Calculated properties

ordered Cd0.25Zn0.75S in P3m1, Bi(S) defect (site 4 of 8), 12.5% Bi doping by PBEsol → lattice parameter along the a axis 3.879 angstrom, unit-cell edge length c 26.55 angstrom, mean dopant-site bond length (CN = 4) 2.698 angstrom, volume change per atom 5.291 %
Si2CGe in R3m, Al(Si) defect (next to 1 Ge and 3 Si), sublattice concentration 1/14 by PBEsol+D3(BJ) → density of states within about 0.4 eV of the Fermi energy 0.163 states/eV per atom
ordered Hf0.25Zr0.25Ti0.5O2 in Pm by PBEsol → mean atomic volume 18.4 Å^3/atom
MgZn3O4 in P3m1 by PET-MAD-S 1.6 (machine-learned potential) → mean atomic volume 11.8 Å^3/atom